First-principles data

* unsaturated Ga bond with As_2O back-bonds near the interface of Al2O3 on cation-terminated In0.5Ga0.5As(001), 0.5 Å into the In0.5Ga0.5As from interface 2, the lower cation-terminated (001) face of In0.5Ga0.5As against Al2O3, total charge +1, reaction: Ga-H + H in a bond of the channel → bare Ga + H2: r2SCAN meta-GGA (remark: one path at one site in one model; the bonds that change differ from those named; not checked against measurements) energy of the initial state relative to the neutral dangling bond alone, H2 in the gas and a hole at the valence edge of In0.5Ga0.5As -0.67 eV, energy of the transition state relative to the neutral dangling bond alone, H2 in the gas and a hole at the valence edge of In0.5Ga0.5As 0.18 eV, energy of the final state relative to the neutral dangling bond alone, H2 in the gas and a hole at the valence edge of In0.5Ga0.5As -0.85 eV